First-principles data

With r²SCAN, we obtain for Au3CuPt (C2/c) a CIE 1976 lightness of 81, a color coordinate a* of 0.00, a CIE b* of 6 and a CIELAB chroma C* of 6. With r²SCAN, we obtain for Ni5AgZn6 (Cmmm) a CIE 1976 lightness of 78, a color coordinate a* of 0.00, a CIE b* of 13 and a CIELAB chroma C* of 13. Calculations on Pd3Ca2Sb (R-3m) with r²SCAN yield a CIE 1976 lightness of 80, a color coordinate a* of -1, a CIE b* of 7 and a CIELAB chroma C* of 7. Calculations on GaZnSr4 (P4/mmm) with r²SCAN+rVV10 yield a CIE 1976 lightness of 84, a color coordinate a* of -4, a CIE b* of 15 and a CIELAB chroma C* of 16. With r²SCAN, we obtain for GaCuNiZr (F-43m) a CIE 1976 lightness of 71, a color coordinate a* of 6, a CIE b* of -3 and a CIELAB chroma C* of 7. Calculations on Ru3Rh5 (Pmm2) with r²SCAN yield a CIE 1976 lightness of 89, a color coordinate a* of 0.00, a CIE b* of 0.00 and a CIELAB chroma C* of 0.00. Calculations on Fe3UB2 (P6/mmm) with r²SCAN yield a CIE 1976 lightness of 79, a color coordinate a* of 3, a CIE b* of 3 and a CIELAB chroma C* of 4. Calculations on ZrTeSe (P3m1) with r²SCAN+rVV10 yield a CIE 1976 lightness of 70, a color coordinate a* of 7, a CIE b* of 25 and a CIELAB chroma C* of 26. Calculations on Ni9Mn2Nb (P4/mmm) with r²SCAN yield a CIE 1976 lightness of 83, a color coordinate a* of -2, a CIE b* of -1 and a CIELAB chroma C* of 3. Calculations on Co2NiTe6 (P-31m) with r²SCAN+rVV10 yield a CIE 1976 lightness of 79, a color coordinate a* of -2, a CIE b* of 0.00 and a CIELAB chroma C* of 2. With r²SCAN, we obtain for AlAgLi4 (Immm) a CIE 1976 lightness of 89, a color coordinate a* of -2, a CIE b* of 8 and a CIELAB chroma C* of 8. With r²SCAN, we obtain for BiRh7 (Fm-3m) a CIE 1976 lightness of 89, a color coordinate a* of -4, a CIE b* of 8 and a CIELAB chroma C* of 9. Calculations on Rh4Fe3Mg (Pmmm) with r²SCAN yield a CIE 1976 lightness of 82, a color coordinate a* of 0.00, a CIE b* of -1 and a CIELAB chroma C* of 1. With r²SCAN, we obtain for Ru2NbTaLa (I-4m2) a CIE 1976 lightness of 77, a color coordinate a* of 0.00, a CIE b* of 1 and a CIELAB chroma C* of 1. Calculations on Pt2HfScLa2 (Ibam) with r²SCAN yield a CIE 1976 lightness of 78, a color coordinate a* of -3, a CIE b* of 7 and a CIELAB chroma C* of 8. Calculations on Co6FeTi (P4/mmm) with r²SCAN yield a CIE 1976 lightness of 83, a color coordinate a* of -1, a CIE b* of 3 and a CIELAB chroma C* of 4. With r²SCAN, we obtain for Ir3Ni (R-3m) a CIE 1976 lightness of 89, a color coordinate a* of 0.00, a CIE b* of 2 and a CIELAB chroma C* of 2. Calculations on TbCu4Al8 (I4/mmm) with r²SCAN yield a CIE 1976 lightness of 84, a color coordinate a* of 0.00, a CIE b* of -2 and a CIELAB chroma C* of 2. With r²SCAN, we obtain for IrVTi2 (P4/mmm) a CIE 1976 lightness of 78, a color coordinate a* of 2, a CIE b* of 5 and a CIELAB chroma C* of 5. With r²SCAN, we obtain for Mn4NbTa5 (P4/mmm) a CIE 1976 lightness of 80, a color coordinate a* of 0.00, a CIE b* of -1 and a CIELAB chroma C* of 1. With r²SCAN, we obtain for ScMg2Co (P4mm) a CIE 1976 lightness of 78, a color coordinate a* of 0.00, a CIE b* of -2 and a CIELAB chroma C* of 3. Calculations on ZrTi2Ni9 (R3m) with r²SCAN yield a CIE 1976 lightness of 84, a color coordinate a* of -2, a CIE b* of 0.00 and a CIELAB chroma C* of 2. With r²SCAN, we obtain for In2IrNiMg4 (P-6m2) a CIE 1976 lightness of 79, a color coordinate a* of 2, a CIE b* of 3 and a CIELAB chroma C* of 4. Calculations on TaZn2 (P63/mmc) with r²SCAN yield a CIE 1976 lightness of 77, a color coordinate a* of 5, a CIE b* of 5 and a CIELAB chroma C* of 7.